Simulation summary

With DFT-HSE06, we obtain for a neutral silver antisite on the platinum site in PtPdAgGa (#99) (32-atom cell, from the pure elements) (remark: doubtful: it includes the strain energy of another functional's geometry) a defect formation enthalpy ΔH_f of 1.1 eV. Calculations on CdHgZn2Te4 (#8) with DFT-r2SCAN yield an atomic volume of 32 Å³ per atom. With AM05, we obtain for SnGe2Si3N8 (#166) a calculated maximum gap around the Fermi energy of 1.919 eV and a calculated energy separation between the highest filled and lowest empty states of 1.919 eV. Calculations on antimony substituting for selenium (site 1 of 4) in TaMoS2Se2 (#156) (1 in 12) with PBEsol+DMFT yield a highest long-lived on-site d-electron moment in the paramagnetic (PM) phase of 0.196 Bohr magnetons and a largest instantaneous d-electron local moment of 1.768 Bohr magnetons.